DFT results

Q: What does RPBE//r²SCAN+rVV10 give for the reaction O-Hf(NEtMe)3* + O3 → O-Hf(NEtMe)2(NMeCHMe-OOOH)* (oxidant's insertion; following O-H* + Hf(NEtMe)4 → O-Hf(NEtMe)3* + HNEtMe; the grafted Hf is bonded to two O of the surface) on hydroxylated m-HfO<sub>2</sub>(-111) with 2.3 terminal and 2.3 bridging OH groups per nm² (1.31 nm² simulation cell) (remark: not checked against measurements; a barrierless path may exist; a higher saddle may lie on the way; a lower path may exist; a spin crossing wasn't calculated; one determinant describes ozone poorly)?
A: The E<sub>a</sub> from an intermediate is 0.85 eV, the TS energy vs. separated reactants is -0.06 eV and the E<sub>a</sub>,rev is 1.41 eV.

Task: estimate the r²SCAN+rVV10 result for the reaction CH3* + H* → CH4(g) (recombinative desorption) at the two atoms of one dimer (Ga-CH3 and P-H) on otherwise clean mixed-dimer GaP(001)-(2×4) surface (2.36 nm² simulation cell) (remark: this method missed its lab check on barriers; a higher saddle may lie on the way; the surface rearranged as it relaxed).
Answer: reaction barrier 1.60 eV and reverse reaction barrier relative to the adsorbed product state 1.55 eV

Task: estimate the rev-vdW-DF2//r²SCAN+rVV10 result for the etch step (*Si)SiCl3 → *SiCl + SiCl2(g) (SiCl2 leaving; once the site has reacted with 2 HCl) on 2×1-reconstructed Si<sub>0.5</sub>Ge<sub>0.5</sub>(100) surface, one Cl per dimer atom (in-plane supercell area: 1.22 nm2) (remark: r2SCAN+rVV10 missed its lab check on barriers; includes the strain of a crowded layer; one random arrangement of the alloy).
Answer: activation energy E<sub>a</sub> 1.35 eV and activation energy of the reverse reaction, measured from the adsorbed products 0.54 eV

Q: What does r²SCAN+rVV10 give for the etch step (*N)2SiF2 + H2O(g) → (*N)SiF2(OH) + *NH (H2O breaking the Si-N back bond; once the site has reacted with 1 HF) on a-Si<sub>3</sub>N<sub>4</sub> surface at coverages of 4.3 nm⁻² for NH<sub>2</sub> and 4.3 nm⁻² for NH (fourfold-coordinated Si, initially 1.59/1.61 Å from its F neighbors and 1.73/1.75 Å from its N neighbors, 1.73 Å bond dissociates, 1.16 nm² simulation cell) (remark: this method missed its lab check on barriers; its edge-sharing tetrahedra may be unusually reactive; one patch of a glass that a learned potential made; one site of one small amorphous model; the surface is metastable, as it has a lower form)?
A: The E<sub>a</sub> (from the adsorbed state) is 1.66 eV, the E<sub>TS</sub> (relative to separated reactants) is 1.15 eV and the E<sub>a</sub>,rev is 0.49 eV.

Q: What does rev-vdW-DF2//r²SCAN+rVV10 give for the reaction NH2* + aniline → NHPh* + NH3 on (101) surface of α-cristobalite SiO<sub>2</sub> at a coverage of 4.9 NH<sub>2</sub> nm⁻² (1.63 nm² periodic slab model) (remark: r2SCAN+rVV10 missed its lab check on barriers; the slab has a lower form; the surface is metastable, as it has a lower form)?
A: The activation barrier relative to the adsorbed state is 1.49 eV and the apparent activation energy relative to the separated reactants is 0.83 eV.

Task: estimate the ωB97M-V//r²SCAN+rVV10 result for the ligand transfer O* + SOCl2 → O-SOCl* + Cl*, which hands Cl to a top Y atom (originally bonded to 5 O) on clean Y<sub>2</sub>O<sub>3</sub>(111) surface of the bixbyite phase (in-plane supercell area: 1.94 nm2) (remark: not checked against measurements; a lower path may exist).
Answer: E<sub>a</sub> from the adsorbed state 0.63 eV, E<sub>TS</sub> relative to the separated reactants -0.60 eV and reverse reaction barrier 1.54 eV

Q: What does rev-vdW-DF2//r²SCAN+rVV10 give for the reaction MoCl5 → MoCl4* + Cl* on clean (111) surface of rhodium (0.99 nm² periodic slab model) (remark: r2SCAN+rVV10 missed its lab check on barriers; its electronic state is in doubt; r2SCAN+rVV10's magnetism here may be an artefact)?
A: The activation barrier relative to the adsorbed state is 0.15 eV and the apparent activation energy relative to the separated reactants is -4.17 eV.

Task: estimate the rev-vdW-DF2//r²SCAN+rVV10 result for the reaction Mo(NtBu)2(NMe2)2 → Mo(NtBu)(NMe2)2* + NtBu* (Mo(NtBu)2(NMe2)2 = bis(tert-butylimido)bis(dimethylamido)molybdenum) on clean (110) surface of tungsten (1.48 nm² periodic slab model) (remark: r2SCAN+rVV10 missed its lab check on barriers; other bonds change too; the saddle covers only part of the step).
Answer: activation barrier relative to the adsorbed state 0.38 eV and apparent activation energy relative to the separated reactants -4.45 eV

Q: What does HSE06-D3(BJ)//r²SCAN+rVV10 give for the ligand transfer F* + AlH(CH3)2 → H* + AlF(CH3)2, which hands H to a top Zr atom (originally bonded to 6 F) on β-ZrF4(100) (1.54 nm² cell) (remark: r2SCAN+rVV10 missed its lab check on barriers; a higher saddle may lie on the way; a lower path may exist)?
A: The E<sub>a</sub> from the adsorbed state is 0.65 eV, the E<sub>TS</sub> relative to the separated reactants is -1.14 eV, the activation energy of the reverse reaction, measured from the adsorbed products is 0.35 eV and the largest cumulative energy rise from any state to a later one on the reaction and desorption pathway is 2.26 eV.

Task: estimate the r²SCAN+rVV10 result for the reaction O-H* + TiCl4 → O-TiCl3* + HCl (first ligand exchange) on hydroxylated monoclinic ZrO2(-111), with 4.5 bridging OH per nm² (1.33 nm² cell) (remark: this method missed its lab check on barriers).
Answer: E<sub>a</sub> from the adsorbed state 0.84 eV, TS energy vs. separated reactants -2.03 eV, reverse reaction barrier relative to the adsorbed product state 0.36 eV and max(E<sub>j</sub> − E<sub>i</sub>) over all states i and later states j of the reaction path, including the desorbed state 0.93 eV

Task: estimate the r²SCAN+rVV10 result for the reaction SiH3CH3(g) → SiH2CH3* + H* (dissociative adsorption) at the two atoms of one dimer (bare Si and bare Si) on otherwise Br-passivated Si(001)-2×1 surface (2.36 nm² simulation cell) (remark: this method missed its lab check on barriers).
Answer: E<sub>a</sub> from the adsorbed state 0.28 eV, TS energy vs. separated reactants -0.49 eV and E<sub>a</sub>,rev 1.97 eV

Task: estimate the r²SCAN+rVV10 result for the reaction O-H* + HfCp(NMe2)3 → O-Hf(C5H5)(NMe2)2* + HNMe2 (HfCp(NMe2)3 = (cyclopentadienyl)tris(dimethylamido)hafnium) on amorphous Si<sub>2</sub>N<sub>2</sub>O with surface coverages of 1.7 nm⁻² for NH<sub>2</sub>, 3.4 nm⁻² for OH and 3.4 nm⁻² for NH (1.18 nm² periodic slab model) (remark: this method missed its lab check on barriers; its edge-sharing tetrahedra may be unusually reactive; one patch of a glass that a learned potential made; the slab has a lower form).
Answer: activation barrier relative to the adsorbed state 0.09 eV and apparent activation energy relative to the separated reactants -0.92 eV